| crystal | symmetry | system | functional | distance from Cr to its nearest atom (in the bulk) [Å] | Löwdin charge of Cr (in the bulk) [e] |
|---|---|---|---|---|---|
| cubic Ta | Im3̄m | Ta-site Cr impurity at the screw dislocation (b = 1/2⟨111⟩), slip vector 1/2⟨111⟩, line sense along ⟨111⟩, one defect per 8.5 Å of dislocation length | PBEsol | 2.75 | 0.34 |